With r2SCAN meta-GGA, we obtain for FeGa (#62) (remark: the magnetic order is undecided) a maximum local magnetic moment of 2.64 μ_B, a Js of 1.10 T, a magnitude of the spin polarisation of the Fermi-level density of states of 47 % and an energy gain of the FM state over the most stable alternative spin configuration of 1 meV per magnetic atom.
With r2SCAN0, we obtain for PtSi15O32 (#5) an enthalpy of formation of -2.74 eV/atom.
Calculations on Na3V5O14 (#157) with r2SCAN meta-GGA yield a calculated E_gap of 2.52 eV.
With HSE06 hybrid DFT, we obtain for CsNd2CuSe4 (#10) a cell volume per atom of 29.8 Å3/atom.
With HSE06 hybrid DFT, we obtain for Rb3Ga13As10 (#200) a calculated E_gap of 0.22 eV.
With HSE06 hybrid DFT, we obtain for CaPb2O2Br2 (#62) a calculated E_gap of 3.65 eV.
With the study of adsorption in HSE06+D4 (starting from r2SCAN's structures), we obtain for the (100) surface of AgBi5Nb4O18 (Pmc21) (slab: large) a CO adsorption energy (HSE06+D4) of -1.00 eV.
With r2SCAN meta-GGA, we obtain for Co2MnGe (#44) a theoretical density of 8.37 g/cc, an E_hull (compound itself excluded from the hull) of 149 meV per atom, an E_coh per atom of 4.25 eV/atom and a Fermi-level density of states of 0.50 per eV per atom.
Calculations on reedmergnerite (NaSi3BO8) with r2SCAN+rVV10 yield a theoretical density of 2.82 g/cc, an E_hull (compound itself excluded from the hull) of 0 meV per atom and an E_coh per atom of 6.34 eV/atom. Experimentally, it has a density of 2.77 g/cm³ (reedmergnerite, calculated from unit cell, X-ray).
With r2SCAN+rVV10, we obtain for the (0001) facet of Ti4In2C3 (#194) a WF of 4.23 eV.
With r2SCAN meta-GGA, we obtain for the (061) facet of Ir2CuB (#63) a WF of 4.86 eV.
With r2SCAN+rVV10, we obtain for K2Ti3Sb2Te2 (#164) an E_exfol of 33.2 meV/Å² and a non-dispersion part of the exfoliation energy of 27.4 meV/Å².
Calculations on Hf3Bi2N2 (#166) with r2SCAN+D4 yield a net magnetic moment μ of 0.00 μB per atom.
Calculations on the (210) facet of Zr4NbGe3 (#140) with r2SCAN meta-GGA yield a surface energy σ of 2.01 J/m².
With r2SCAN meta-GGA, we obtain for ScPtAl (#62) a root mean square Fermi velocity of 4.68 10⁵ m/s, an unscreened plasma frequency along a of 4.23 eV, a Drude plasma frequency for E ∥ b of 4.00 eV and a ħω_p,c of 2.83 eV.
With r2SCAN meta-GGA, we obtain for MnPd2 (#62) a calculated E_gap of 0.00 eV.